orthorhombic Ba1 Li1 Sb1 (space group Pnma) | HSE06+D3 | enthalpy of formation: -1.17 eV/atom
PbGeO3 (space group P4mm) | HSE06 | enthalpy of formation: -1.35 eV/atom
orthorhombic cesium tetraiodogallate (space group I222) | r2SCAN+rVV10 | enthalpy of formation: -1.02 eV/atom
CdGa2Ge2Te2Cl2 (space group P-3m1) | r2SCAN+D4 | enthalpy of formation: -0.65 eV/atom